Calculated properties

When Pt$_{2}$Ir$_{2}$Sr$_{4}$CN$_{3}$ [Fmmm] is calculated with DFT-PBEsol (remark: doubtful: the cell and its end members may not have kept one structure), the alloy formation enthalpy from the Pmmm parent compounds Sr$_{2}$IrPtN$_{2}$ and Sr$_{2}$IrPtC$_{2}$ is -44.45 meV/atom.